formula  case  theory  remark  optical dielectric constant ε_opt (E ∥ a)  optical dielectric constant along the b axis  ε^∞_cc
rutile TiO2:Mg (1 Mg_Ti + 1 Mg_i per 16 f.u.)  most stable of the configurations tested, unstressed, monoclinic Cm, axes as in ideal rutile with a ≤ b  PBEsol on r2SCAN+rVV10 geometries  this method missed its lab check; the rutile cell can't hold a distortion that may lower it  6.20  6.19  7.55
Y-doped rutile TiO2 with 2 Y replacing Ti and 1 O vacancy per 8 formula units  lowest arrangement found, (110) film clamped to the lattice of SnO2, space group Imm2, the ideal rutile cell's axes a ≤ b  PBEsol on r2SCAN+rVV10 geometries  this method missed its lab check; for one orientation of the dopants  5.39  5.39  5.94
anatase-type TiO2 with Ti-site co-doping by 1 Nd and 1 Ta per 8 formula units  space group P1, fully optimized lattice, most stable atomic arrangement found, axes referred to ideal anatase with a ≤ b  r2SCAN+rVV10  not checked against measurements; from finite fields, so perhaps 2-3% low  5.49  5.41  5.02
LaAlO3 (perovskite)  stress-free, space group Imma, pseudocubic axes a ≤ b ≤ c  r2SCAN+rVV10  not checked against measurements; its symmetry isn't settled; from finite fields, so perhaps 2-3% low  4.37  4.41  4.42
rutile TiO2  (111) film strained 50% of the way to the lattice of RhO2, space group C2/m, the ideal rutile cell's axes a ≤ b  DFT (LDA)  the same calculation in PBEsol on the r2SCAN+rVV10 structure missed its lab check; its symmetry isn't settled  7.50  7.50  8.81
perovskite SrTiO3 with 1 La for Sr and 1 Al for Ti in 4 formula units  lowest arrangement found, (111) film at +2% biaxial strain, space group P1, pseudocubic axes a ≤ b ≤ c  DFT-PBEsol  the same calculation in PBEsol on the r2SCAN+rVV10 structure missed its lab check; for one orientation of the dopants  5.62  5.66  5.71
Sn-substituted anatase TiO2 (5 Sn on Ti sites per 8 formula units)  single SQS, zero stress, space group P2, ideal anatase axes with a ≤ b  DFT (LDA)  the same calculation in PBEsol on the r2SCAN+rVV10 structure missed its lab check  4.76  4.76  4.79
8-formula-unit perovskite SrHfO3 cell containing 2 N in place of O and 1 vacant O site  minimum-energy configuration among those sampled, fully optimized, P1 symmetry, a ≤ b ≤ c in pseudocubic notation  DFT (LDA)  the same calculation in PBEsol on the r2SCAN+rVV10 structure missed its lab check  4.55  4.74  4.81
perovskite SrTiO3 supercell of 8 formula units with 1 Ti replaced by Zn and another 2 by Ta  minimum-energy configuration among those sampled, fully optimized, P1 symmetry, a ≤ b ≤ c in pseudocubic notation  DFT-PBEsol  the same calculation in PBEsol on the r2SCAN+rVV10 structure missed its lab check  5.59  5.59  5.45
TiO2 (structure type: anatase)  +1% biaxially strained (001) film, I41/amd structure, axes as in the parent anatase cell, taking a ≤ b  DFT (LDA)  the same calculation in PBEsol on the r2SCAN+rVV10 structure missed its lab check  6.92  6.92  6.35
PbTiO3 (perovskite)  (001) film, biaxial ε∥ = 0%, SG Amm2, pc axes a ≤ b  PBEsol on r2SCAN+rVV10 geometries  this method missed its lab check  7.43  7.43  7.73
perovskite CaTiO3 with 1 Ti vacancy and 2 O vacancies in 8 formula units  lowest arrangement found, stress-free, space group P1, pseudocubic axes a ≤ b ≤ c  PBEsol on r2SCAN+rVV10 geometries  this method missed its lab check  5.32  5.38  5.36
perovskite SrTiO3  (111) film at -1% biaxial strain, space group P-1, pseudocubic axes a ≤ b ≤ c  DFT (LDA)  the same calculation in PBEsol on the r2SCAN+rVV10 structure missed its lab check  6.30  6.30  6.32
(Ga, V) co-doped rutile TiO2 with 1 Ga and 1 V on Ti sites in 8 formula units  lowest-energy configuration found, relaxed to zero stress, space group P1, parent rutile axes with a ≤ b  DFT (LDA)  the same calculation in PBEsol on the r2SCAN+rVV10 structure missed its lab check  6.80  6.92  8.00
perovskite (CaTiO3)_8 cell with 1 O missing and Ga occupying 2 of the Ti positions  lowest-energy configuration found, zero stress, space group Pm, pseudocubic axes with a ≤ b ≤ c  PBEsol on r2SCAN+rVV10 geometries  this method missed its lab check  5.67  5.63  5.65
Ruddlesden-Popper-type Ca4Hf3O10  P21/c, fully optimized at zero pressure, axes referred to the Ruddlesden-Popper aristotype, a ≤ b  PBEsol on r2SCAN+rVV10 geometries  this method missed its lab check; the Ruddlesden-Popper cell can't hold tilts that may lower it  4.26  4.26  4.21
8-formula-unit CaTiO3 perovskite supercell with 7 Hf substituted for Ti  stress-free crystal modeled by one SQS with P-1 symmetry, pseudocubic lattice constants a ≤ b ≤ c  DFT-PBEsol  the same calculation in PBEsol on the r2SCAN+rVV10 structure missed its lab check  4.59  4.65  4.67
TiO2 (rutile)  epitaxial (001) film, 25% of the misfit to WO2 accommodated elastically, space group I-4, undistorted rutile axes with a ≤ b  PBEsol on r2SCAN+rVV10 geometries  this method missed its lab check; its symmetry isn't settled  6.98  6.98  8.72
KTaO3 (perovskite)  (001) epilayer with -3% biaxial strain, sp. gr. P4mm, pseudocubic a ≤ b  DFT-PBEsol  the same calculation in PBEsol on the r2SCAN+rVV10 structure missed its lab check; functionals give different space groups  5.13  5.13  4.53
perovskite (SrTiO3)_4 cell with 1 O missing and Zn occupying 1 of the Ti positions  most stable configuration found, fully relaxed, monoclinic Cm, pseudocubic a ≤ b ≤ c  PBEsol on r2SCAN+rVV10 geometries  this method missed its lab check; its symmetry isn't settled  5.45  5.30  5.17
TiO2/GeO2 superlattice (rutile phase, (001) stacking)  alternating blocks of 7 and 1 cation planes, no applied stress, C2/m, directions indexed on the ideal rutile cell, taking a ≤ b  DFT-PBEsol  the same calculation in PBEsol on the r2SCAN+rVV10 structure missed its lab check  6.79  6.79  8.14
Si-substituted anatase TiO2 (1 Si on Ti sites per 16 formula units)  fully relaxed, P-4m2, axes of the ideal anatase cell, a ≤ b  DFT-PBEsol  the same calculation in PBEsol on the r2SCAN+rVV10 structure missed its lab check  6.63  6.63  6.14
TiO2 (rutile)  (100) film strained 50% of the way to the lattice of SnO2, space group Pnn2, the ideal rutile cell's axes  PBEsol on r2SCAN+rVV10 geometries  this method missed its lab check  7.16  7.54  7.96
(Be, Ta) co-doped rutile TiO2 with 1 Be and 2 Ta on Ti sites in 16 formula units  most stable of the configurations tested, unstressed, monoclinic Cm, axes as in ideal rutile with a ≤ b  DFT (LDA)  the same calculation in PBEsol on the r2SCAN+rVV10 structure missed its lab check; the rutile cell is partly reconstructed; the rutile cell can't hold a distortion that may lower it  6.69  6.77  7.75
8-formula-unit SrTiO3 perovskite supercell with 1 Sn substituted for Ti  stress-free, space group R3, pseudocubic axes a ≤ b ≤ c  PBEsol on r2SCAN+rVV10 geometries  this method missed its lab check  5.80  5.80  5.80
TiO2 (rutile)  (100) film strained 25% of the way to the lattice of IrO2, space group P42/mnm, the ideal rutile cell's axes  DFT (LDA)  the same calculation in PBEsol on the r2SCAN+rVV10 structure missed its lab check  7.60  7.61  8.91
perovskite SrTiO3 supercell of 4 formula units with 1 Ti replaced by Sc and another 1 by Nb  minimum-energy configuration among those sampled, fully optimized, P1 symmetry, a ≤ b ≤ c in pseudocubic notation  DFT-PBEsol  the same calculation in PBEsol on the r2SCAN+rVV10 structure missed its lab check  5.44  5.45  5.56
perovskite SrHfO3 supercell of 8 formula units with 1 Hf replaced by Ga and another 1 by Ta  lowest-energy configuration found, zero stress, space group P-1, pseudocubic axes with a ≤ b ≤ c  DFT (LDA)  the same calculation in PBEsol on the r2SCAN+rVV10 structure missed its lab check  4.52  4.53  4.50
B1-MgO/B1-BeO (111) superlattice  2 and 1 cation planes in turn, stress-free, space group Pc, pseudocubic axes a ≤ b ≤ c  PBEsol on r2SCAN+rVV10 geometries  this method missed its lab check; the rock-salt cell is probably only metastable; the rock-salt cell is far from its ideal form; functionals give different space groups  3.12  3.12  3.14
rutile TiO2 with 3 Ce for Ti in 8 formula units  one quasi-random cell, stress-free, space group C2, the ideal rutile cell's axes a ≤ b  DFT (LDA)  the same calculation in PBEsol on the r2SCAN+rVV10 structure missed its lab check  6.42  6.42  7.86
anatase TiO2 co-doped with 2 Sc substituting for Ti and 2 interstitial H per 8 formula units  energetically most favorable arrangement found, stress-free (P-1), referred to the ideal anatase cell with a ≤ b  PBEsol on r2SCAN+rVV10 geometries  this method missed its lab check  5.55  6.09  5.16
8-formula-unit SrTiO3 perovskite supercell with 7 Zr substituted for Ti  stress-free crystal modeled by one SQS with P-1 symmetry, pseudocubic lattice constants a ≤ b ≤ c  DFT-PBEsol  the same calculation in PBEsol on the r2SCAN+rVV10 structure missed its lab check  4.82  4.84  4.86